Computed values

La3ZnIn2 (space group P4/mmm), +0.75% biaxial strain in the (001) plane by r²SCAN (remark: without LO-TO splitting) → top optical phonon 113 cm-1
VMo2NbC4 (vanadium molybdenum niobium carbide) (space group Cmmm, orthorhombic) by PBEsol (remark: without LO-TO splitting) → top optical phonon 714 cm-1
In2Br5Cl (space group P1) by rVV10 → hole mass (harmonic mean over directions) 1.535 m_e, shear modulus (Hill average) 8.20 GPa, Young's modulus (Hill average) 21.15 GPa, highest zone-centre vibration of the computed cell 230.8 cm⁻¹, energy of mixing from InCl3 and InBr3 in the C2/m structure 1.426 meV/atom, Poisson's ratio (Hill average) 0.289
Ba3S2Te (space group P-3m1, trigonal) by r²SCAN → hole mass (harmonic mean over directions) 0.684 m_e
Au2InSn7 (space group P1) by HSE06 → calculated band gap 0.00 eV
Nb4Ni4SiGe3 (space group I4mm) by LDA → calculated band gap 0.00 eV
ErMnIr4 (space group F-43m) by HSE06 (remark: not the ground state) → density of states within about 0.2 eV of the Fermi level 0.670 states/eV per atom, spin polarisation near the Fermi level -7.69 %, largest spin moment on one atom 4.543 μB
intermetallic Ta4Au (space group I4/m, tetragonal), (110) plane strained biaxially by -1% by r²SCAN (remark: without LO-TO splitting) → top optical phonon 186 cm-1